Computed values

At the WC level, Zr2Mo3C3Sn2 (P3m1) (remark: doubtful: it includes the strain energy of another functional's geometry) shows a formation energy of 0.47 eV per atom.
According to PBEsol, TiCa$_2$GeP$_4$ (I$\bar{4}$) has a formation energy of -0.63 eV per atom.